DFT results

reaction Zn(C2H5)(hfac)* → Zn(hfac)* + C2H5* on Ru(0001), hfac: hexafluoroacetylacetonate / harmonic transition-state theory on optB88-vdW//rev-vdW-DF2 (remark: the same calculation in rev-vdW-DF2 missed its lab check on barriers; no saddle, as the path falls straight to the products) / log10 of the forward rate constant in s⁻¹ (200 °C): 8.5 / log10 of the forward rate constant in s⁻¹ (300 °C): 9.0 / log10 of the forward rate constant in s⁻¹ (400 °C): 9.4 / log10 of the backward rate constant in s⁻¹ (300 °C, per site at unit coverages): 7.6 / log10 of the reaction probability per collision from the gas (300 °C): 0.0
dissociation of adsorbed BH2Br into adsorbed BHBr and H on Mo(110) / harmonic transition-state theory on RPBE//rev-vdW-DF2 / log10 of the forward rate constant in s⁻¹ (200 °C): 8.9 / log10 of the forward rate constant in s⁻¹ (300 °C): 9.7 / log10 of the forward rate constant in s⁻¹ (400 °C): 10.3 / log10 of the backward rate constant in s⁻¹ (300 °C, per site at unit coverages): 8.1 / log10 of the reaction probability per collision from the gas (300 °C): 0.0
the reaction CCO* → CO* + C* on Rh(111) / harmonic transition-state theory on optB88-vdW//rev-vdW-DF2 (remark: the same calculation in rev-vdW-DF2 missed its lab check on barriers) / log10 of the forward rate constant in s⁻¹ (200 °C): 6.9 / log10 of the forward rate constant in s⁻¹ (300 °C): 7.9 / log10 of the forward rate constant in s⁻¹ (400 °C): 8.6 / log10 of the backward rate constant in s⁻¹ (300 °C, per site at unit coverages): 2.2